First-principles data

## BaSnF6(01-12) on a TeO2(100) substrate
r2SCAN+rVV10 results
work of separation per unit area: 0.46 J m⁻²
smallest cross-interface atomic separation: 2.48 Å
interfacial dipole energy: 0.58 eV

## CuMnAs(100) on a hexagonal BN(0001) substrate
r2SCAN+rVV10 results
remark: this method failed a lab check: work of separation
work of separation per unit area: 0.35 J m⁻²

## Pnma ThSe2(100) on P-4m2 InGaSb2(001) [zincblende (100)]
r2SCAN+rVV10 results
work of separation per unit area: 0.50 J m⁻²
smallest cross-interface atomic separation: 2.77 Å
interfacial dipole energy: 0.70 eV

## WO3(001) on a SrTe(100) substrate
r2SCAN+rVV10 results
work of separation per unit area: 0.40 J m⁻²
smallest cross-interface atomic separation: 2.52 Å
interfacial dipole energy: 1.61 eV

## MoO3(100)–Cr(110) interface
r2SCAN+rVV10 results
remark: this method failed its lab check
interface separation energy: 2.68 J m⁻²
adhesion work (no more than twice the surface energy of the metal): 2.68 J m⁻²
contact angle: 98 °

## ferroelectric orthorhombic HfO2(100) on a BAs(110) substrate
r2SCAN+rVV10 results
work of separation per unit area: 0.90 J m⁻²
smallest cross-interface atomic separation: 1.44 Å
interfacial dipole energy: -0.46 eV

## MgCO3(10−14)–Ni(111) interface
r2SCAN+rVV10 results
remark: this method failed a lab check: a work of adhesion's change between two substrates
interface separation energy: 0.64 J m⁻²
adhesion work (no more than twice the surface energy of the metal): 0.64 J m⁻²
contact angle: 138 °

## Bi(0001) on an AlAs(110) substrate
r2SCAN+rVV10 results
remark: this method failed a lab check: work of separation
work of separation per unit area: 0.44 J m⁻²

## Pt2B(0001) on a GaAs(111)B substrate
r2SCAN+rVV10 results
remark: this method failed a lab check: work of separation
work of separation per unit area: 2.57 J m⁻²

## ZrRu(110) on a LaCuO3(10-14) substrate
r2SCAN+rVV10 results
work of separation per unit area: 5.36 J m⁻²
smallest cross-interface atomic separation: 1.99 Å
ΔΦ (ZrRu relative to LaCuO3): -1.63 eV

## F-43m CdSe(110) on P-4m2 InGaAs2(112) [zincblende (110)], fit 2
r2SCAN+rVV10 results
work of separation per unit interface area: 1.20 J m⁻²
min. cross-interface atomic distance: 2.49 Å
dipole at the interface: 0.11 eV

## Si2N2O(010)–Ti(0001) interface
r2SCAN+rVV10 results
remark: this method failed its lab check
interface separation energy: 3.72 J m⁻²
adhesion work (no more than twice the surface energy of the metal): 3.72 J m⁻²
contact angle: 57 °

## MgTiO3(0001)–Ni(111) interface
r2SCAN+rVV10 results
remark: this method failed a lab check: a work of adhesion's change between two substrates
interface separation energy: 0.91 J m⁻²
adhesion work (no more than twice the surface energy of the metal): 0.91 J m⁻²
contact angle: 129 °

## MoP(10-10) on a hexagonal GaN(10-10) substrate
r2SCAN+rVV10 results
remark: this method failed a lab check: work of separation
work of separation per unit area: 1.74 J m⁻²

## ZrGe2(010) on a Sb2Se3(100) substrate
r2SCAN+rVV10 results
remark: this method failed a lab check: work of separation
work of separation per unit area: 1.21 J m⁻²

## Ta2C(01−11)–Pb(111) interface
r2SCAN+rVV10 results
interface separation energy: 1.73 J m⁻²
adhesion work (no more than twice the surface energy of the metal): 0.93 J m⁻²
contact angle: 0 °
film–substrate separation: 2.47 Å